Calculated properties

Compound	Space group	System	Functional	Remark	Result
AuCsO$_2$	#194	-	DFT-PBE	doubtful: it includes the strain energy of another functional's geometry	formation energy -0.48 eV per atom
ordered Hg$_{0.25}$Zn$_{0.75}$S	#156	(0001) in-plane biaxial strain of -0.75%	DFT (LDA)	-	mean electron effective mass 0.10 electron masses
ordered InTe$_{0.5}$Se$_{0.5}$	#186	-	HSE06@PBE	-	calculated smallest direct gap 0.676 eV
BiK$_2$O$_6$Ta	#123	fixed K$_2$TaNbO$_6$ cell	DFT (LDA)	-	calculated band gap 0.00 eV